Calculated properties

Si-terminated hexagonal MoSi<sub>2</sub>(10-11) with one Mo atom 1.2 Å below the surface replaced by Ta
functional: rev-vdW-DF2
d<sub>min</sub>(Ta–Mo): 3.21 Å